At the r2SCAN with a full core hole level, an O atom (neighbours Zn at 1.91 Å (which has 4 O), Zn at 2.04 Å (5 O), Zn at 2.06 Å (4 O), In at 2.14 Å (6 O)) in low-density amorphous InGaZnO4 (5.53 g/cm³) (quenched structure 1, no defects, broadening of 1 eV, energy axis shifted so the ZnO peak matches experiment) (remark: not checked against measurements; a learned potential made the glass) shows a peak cross-section of the O K-edge absorption (1st of 4 peaks) of 1.27 Mb, a peak cross-section of the O K-edge absorption (2nd of 4 peaks) of 0.65 Mb, a peak cross-section of the O K-edge absorption (3rd of 4 peaks) of 0.49 Mb and a peak cross-section of the O K-edge absorption (4th of 4 peaks) of 0.39 Mb.
At the PBEsol ΔSCF on r2SCAN+rVV10 geometries level, a surface O atom (bonded to 2 Hf, and to B of the adsorbate; level with the adsorbate-free surface's top heavy atom) beside reacted B2H6 (rearranged) on HfO2(-111) (monoclinic, clean surface) (surface concentration Γ = 0.76 nm⁻²) (remark: its lab check passed, but had no case like this; other products may be lower) shows a core-level O 1s binding energy (from the vacuum level of the adsorbate-free surface, calibrated to one measured line) of 536.33 eV and a core-level O 1s binding-energy shift (relative to the substrate's own line) of 0.68 eV.